DFT results

Task: estimate the ωB97X-D3(BJ) result for gaseous Ga(SiH3)2⁻ (singlet, anion of: bis(silyl)gallium).
Answer: center–ligand internuclear distance R(Ga–Si) 2.520 Å and Si-Ga-Si bond angle 83 °

Q: What does PBE0-D3(BJ) give for gaseous Ga(SiMe3)Cl2?
A: The d_Ga-Si (central atom-ligand bond) is 2.400 Å, the d_Ga-Cl (central atom-ligand bond) is 2.151 Å, the intrinsic atomic orbital charge on the central Ga is 0.55 e and the q$_{Bader}$(Ga), central atom is 0.94 e.

Q: What does ωB97X-D3(BJ) give for the gas-phase silylation GaF3 + SiH2Cl2 → Ga(SiHCl2)F2 + HF?
A: The length of the newly formed Ga–Si bond in the first product is 2.37 Å, the Mayer bond order between the newly bonded Ga and Si atoms in the first product is 0.89, the Ga Hirshfeld charge (first product) is 0.57 e, the newly formed H–F bond distance in product 2 is 0.93 Å and the second-product Mayer bond order for the newly created H–F bond is 0.97.

Task: estimate the PBE0-D3(BJ) result for gaseous Ga(SiH3)3.
Answer: d_Ga-Si (central atom-ligand bond) 2.407 Å, intrinsic atomic orbital charge on the central Ga 0.15 e and q$_{Bader}$(Ga), central atom 0.32 e